compound & symmetry & case & functional & remark & result \\
\hline
CdZn5SSe5 & P3m1, No. 156 & -1.6% axial strain in the [11-20] direction & HSE06 & - & lattice constant a 4.049 Å; lattice constant c 19.98 Å; density 5.128 g/cm³; mean distance to the nearest neighbour 2.449 Å; shortest distance from Se to its first shell of neighbours 2.465 Å; longest distance from Se to its first shell of neighbours 2.653 Å \\
RhCu6 & Fmmm, No. 69 & - & PBEsol & without LO-TO splitting & top optical phonon 261 cm-1 \\
1T-NbS2 & P-3m1, No. 164 & -1.5% axial strain in the [0001] direction & LDA & - & density of states within about 0.2 eV of the Fermi level 0.620 states/eV per atom; mean Fermi velocity 4.391 10⁵ m/s \\
NbW3Se5Te3 & P3m1 & +1.5% uniaxial strain along [0001] & r2SCAN+rVV10 & - & density of states within about 0.4 eV of the Fermi level 0.249 states/eV per atom; energy relative to the unstrained cell 0.701 meV/atom; uniaxial stress, positive in tension 0.629 GPa \\